Crystal	Case	Functional	Mean distance from Li to 4 O neighbours (for the defect's Li) [Å]
α-quartz SiO2	Li interstitial, charge +1, C2 symmetry	PBEsol at r²SCAN's lattice	1.956